Computed values

Formula; Symmetry; System; Method; Result
NaAlTe2; I4/mcm; -; PBE; enthalpy of formation -0.68 eV atom⁻¹
Li3ZnSbO5; Cm; -; HSE06; computed band gap 4.09 eV
BaCaTi2O6; Amm2; -; r²SCAN, of the electrons alone, at long wavelengths; "RI 2.198; birefringence Δn 0.151"
Rb2SiSe3; C2/m; temperature: 300; Boltzmann equation in PET-MAD, on a structure that the potential relaxed and DFT didn't; "mean LTC at 300 K (phonon Boltzmann equation, machine-learned force field) 0.41 W m-1 K-1; MLIP-BTE lattice thermal conductivity κL in the best-conducting direction at 300 K 0.53 W m-1 K-1; LTC in the most thermally resistive direction at 300 K from the phonon Boltzmann equation with MLIP force constants 0.29 W m-1 K-1; ratio of maximum to minimum directional lattice thermal conductivity at 300 K from the Boltzmann transport equation with a machine learning interatomic potential 1.86; average lattice thermal conductivity without isotope scattering at 300 K from the Boltzmann transport equation with a machine-learned interatomic potential 0.42 W m-1 K-1; mean frequency-normalised phonon linewidth at 300 K from MLIP-based Boltzmann transport 7.8 %"